We ran r2SCAN on an In atom (bonded to 5 O; 3.10 Å from the defect) at an O vacancy holding two H (charge 0; as two H on metals; the missing O was bonded to 1 In, 2 Ga and 1 Zn; nearest metals Ga at 1.8 Å, Ga at 2.1 Å, In at 2.1 Å, Zn at 2.6 Å and Zn at 3.6 Å) in amorphous In-Ga-Zn-O (In:Ga:Zn = 1:2:1) (remark: such values missed their lab check, which had only other elements; a learned potential made the glass) and found that its ¹¹⁵In NQCC (C_Q) is 250 MHz and its η (EFG) is 0.50.
We ran HSE06 on r2SCAN geometries on an In atom (bonded to 6 O at 2.11 to 2.32 Å) (the higher in coupling of 2 such) in reduced-density amorphous InGaZnO4 (ρ = 5.53 g cm⁻³) (sample 5, generated by quenching, no defect introduced) (remark: such values missed their lab check, which had only other elements; a learned potential made the glass; the sign means little, as η is near 1) and found that its ¹¹⁵In NQCC (C_Q) is 147 MHz.
When an In atom (bonded to 5 O; to 6 O without the defect; 3.91 Å from the defect) at interstitial H (charge -1; as a hydroxyl; nearest metals In at 2.6 Å, In at 2.7 Å, In at 2.8 Å, In at 2.9 Å and In at 2.9 Å) in non-crystalline In2O3 is calculated with r2SCAN (remark: such values missed their lab check, which had only other elements; a learned potential made the glass; it may ionize in a larger cell; metals trap two of the electrons, and in HSE06 such forms are almost never as stable as charge +1; includes a lasting rearrangement of the glass), the ¹¹⁵In NQCC (C_Q) is 146 MHz and the η (EFG) is 0.23.
We ran r2SCAN on an In atom (bonded to 5 O and 1 H; to 6 O without the defect; 2.09 Å from the defect) at an O vacancy holding two H (charge +2; as one H on metal and a hydroxyl; the missing O was bonded to 3 In and 1 Zn; nearest metals In at 2.0 Å, Zn at 2.1 Å, In at 2.3 Å, In at 2.7 Å and Ga at 3.1 Å) in amorphous In-Ga-Zn-O (In:Ga:Zn = 4:2:3) (remark: such values missed their lab check, which had only other elements; a learned potential made the glass; the sign means little, as η is near 1) and found that its ¹¹⁵In NQCC (C_Q) is -107 MHz and its η (EFG) is 0.91.
When an In atom (bonded to 5 O; 3.72 Å from the defect) at an O vacancy holding one H (charge +1; as H on metal; the missing O was bonded to 2 Ga and 1 Zn; nearest metals Ga at 1.8 Å, Zn at 1.9 Å, Ga at 2.6 Å, Ga at 2.7 Å and Ga at 3.7 Å) in amorphous In-Ga-Zn-O (In:Ga:Zn = 2:1:1) is calculated with LAK on r2SCAN geometries (remark: such values missed their lab check, which had only other elements; a learned potential made the glass), the ¹¹⁵In NQCC (C_Q) is 120 MHz.
We ran r2SCAN on an In atom (bonded to 6 O; to 5 O without the defect; 2.84 Å from the defect) at an O vacancy holding one H (charge -1; as H on metal; the missing O was bonded to 4 In; nearest metals In at 1.8 Å, In at 2.0 Å, In at 2.6 Å, In at 2.8 Å and In at 3.4 Å) in amorphous In-Ga-Zn-O (In:Ga:Zn = 4:1:1) (remark: such values missed their lab check, which had only other elements; a learned potential made the glass; it may ionize in a larger cell; metals trap two of the electrons, and in HSE06 such forms are almost never as stable as charge +1) and found that its ¹¹⁵In NQCC (C_Q) is 300 MHz and its η (EFG) is 0.69.
We ran LAK on r2SCAN geometries on an In atom (bonded to 5 O; 2.95 Å from the defect) at an O vacancy (charge +2; the missing O was bonded to 1 Ga and 2 Zn; nearest metals Zn at 2.4 Å, Zn at 2.5 Å, Ga at 2.7 Å, In at 2.9 Å and Ga at 3.4 Å) in amorphous In-Ga-Zn-O (In:Ga:Zn = 5:1:3) (remark: such values missed their lab check, which had only other elements; a learned potential made the glass) and found that its ¹¹⁵In NQCC (C_Q) is 255 MHz.
We ran LAK on r2SCAN geometries on an In atom (bonded to 6 O; 3.47 Å from the defect) at interstitial H (charge +1; as a hydroxyl; nearest metals Ga at 2.4 Å, In at 2.5 Å, Ga at 2.5 Å, In at 2.5 Å and In at 2.6 Å) in amorphous oxide of In and Ga in the atomic ratio 3:1 (remark: such values missed their lab check, which had only other elements; a learned potential made the glass; the structure isn't a minimum in HSE06) and found that its ¹¹⁵In NQCC (C_Q) is -155 MHz.
We ran r2SCAN on an In atom (bonded to 5 O; 2.57 Å from the defect) at interstitial H (charge -1; as a hydroxyl; nearest metals In at 2.4 Å, In at 2.5 Å, In at 2.6 Å, In at 2.7 Å and In at 2.9 Å) in amorphous In-Ga-Zn-O (In:Ga:Zn = 10:1:1) (remark: such values missed their lab check, which had only other elements; a learned potential made the glass; the structure isn't a minimum in HSE06; it may ionize in a larger cell; metals trap two of the electrons, and in HSE06 such forms are almost never as stable as charge +1; includes a lasting rearrangement of the glass) and found that its ¹¹⁵In NQCC (C_Q) is 230 MHz and its η (EFG) is 0.71.
When an In atom (bonded to 5 O; 3.16 Å from the defect) at interstitial H (charge -1; as H on metal; nearest metals Zn at 1.7 Å, In at 2.1 Å, Zn at 2.3 Å, Ga at 2.6 Å and In at 3.2 Å) in amorphous In-Ga-Zn-O (In:Ga:Zn = 1:1:2) is calculated with LAK on r2SCAN geometries (remark: such values missed their lab check, which had only other elements; a learned potential made the glass; usually not the lowest form at this charge), the ¹¹⁵In NQCC (C_Q) is -164 MHz.
When an In atom (bonded to 5 O; 3.17 Å from the defect) at interstitial H (charge -1; as a hydroxyl; nearest metals Ga at 2.5 Å, In at 2.6 Å, Ga at 2.8 Å, In at 3.2 Å and In at 3.3 Å) in amorphous oxide of In and Ga in the atomic ratio 1:1 is calculated with HSE06 on r2SCAN geometries (remark: such values missed their lab check, which had only other elements; a learned potential made the glass; metals trap two of the electrons, and in HSE06 such forms are almost never as stable as charge +1), the ¹¹⁵In NQCC (C_Q) is -197 MHz.
When an In atom (bonded to 6 O; 2.82 Å from the defect) at interstitial H (charge -1; as a hydroxyl; nearest metals Zn at 2.3 Å, Zn at 2.4 Å, Zn at 2.8 Å, Zn at 2.8 Å and In at 2.8 Å) in amorphous In-Ga-Zn-O (In:Ga:Zn = 5:1:6) is calculated with r2SCAN (remark: such values missed their lab check, which had only other elements; a learned potential made the glass; it may ionize in a larger cell; metals trap two of the electrons, and in HSE06 such forms are almost never as stable as charge +1; includes a lasting rearrangement of the glass), the ¹¹⁵In NQCC (C_Q) is 178 MHz and the η (EFG) is 0.74.